Simulation summary

m-HfO2, Zr_Hf-S_O complex, charge -1, spin 1/2, on the O site with 3 Hf at a mean 2.08 Å, about C1 symmetry, nucleus: Hf with 7 O at 2.05 to 2.27 Å, 3.16 Å from the atom with the most spin by DD-PBE0 on HSE06 geometries (remark: hardly checked against measurements for such a metal; the isotropic part lacks core polarization) -> isotropic component of the ¹⁷⁷Hf hyperfine tensor -13.9 MHz, ¹⁷⁷Hf dipolar HFC A_dip (A∥ = A_iso + 2A_dip) 3.61 MHz